[Ga(CH₃O₃S)(H₂O)₅]²⁺ in aqueous solution, octahedral, singlet, ligand bound by 1 sulfuryl O; ligand, in any protonation state: methanesulfonate by ωB97M-V/SMD//B3LYP-D4 with no outer waters => Wiberg bond order from Ga to the ligand's sulfuryl O 0.48, smallest WBI between Ga and a coordinated water molecule 0.39, largest Wiberg index between gallium and any aqua ligand 0.41